DFT results

| Formula | Symmetry | System | Theory | Result |
|---|---|---|---|---|
| Ti3Mo3C4Si2 | P-3m1 | - | SevenNet-l3i5 (machine-learned potential) | lowest zone-center optical phonon frequency (negative if imaginary) 52.95 cm-1 |
| Y2ScAlO6 | #187 | - | DFT (LDA) | lowest zone-center optical phonon frequency (negative if imaginary) 106.3 cm-1 |
| ScInN2 | #123 | -1% [110] uniaxial strain | DFT (PBEsol) | lowest zone-center optical phonon frequency (negative if imaginary) 147.1 cm-1 |
| Nb3WPt4Si4 | #6 | - | MACE-MPA-0 (machine-learned potential) | lowest zone-center optical phonon frequency (negative if imaginary) 70.10 cm-1 |
| TiPtSi | F-43m | - | DFT (PBE) | lowest zone-center optical phonon frequency (negative if imaginary) 247.7 cm-1; average electronic part of the relative permittivity 18.20; static refractive index n(0) averaged over directions 4.266; extraordinary minus ordinary refractive index 0.000 |
| BaCaLuAsO6 | #216 | - | MACE-MPA-0 (machine-learned potential) | lowest zone-center optical phonon frequency (negative if imaginary) -125.6 cm-1 |
| Sr3CuFe2O6 | #123 | - | MACE-MPA-0 (machine-learned potential) | lowest zone-center optical phonon frequency (negative if imaginary) 73.76 cm-1 |
| NaLiCu2Se2 | P4mm | +3% uniaxial strain along [001], other dimensions held | MACE-MPA-0 (machine-learned potential) | lowest zone-center optical phonon frequency (negative if imaginary) 63.85 cm-1 |